Calculations on a Ga atom (bonded to 4 O; 3.48 Å from the defect) at an O vacancy holding one H (charge -1; as H on metal; the missing O was bonded to 1 In, 1 Ga and 2 Zn; nearest metals Ga at 2.0 Å, In at 2.1 Å, Zn at 2.3 Å, Zn at 2.4 Å and In at 3.6 Å) in InGaZnO$_4$ (amorphous) with HSE06 on r2SCAN geometries (remark: such values missed their lab check; a learned potential made the glass; it may ionize in a larger cell; metals trap two of the electrons, and in HSE06 such forms are almost never as stable as charge +1) yield a ⁷¹Ga C_Q of 16.2 MHz.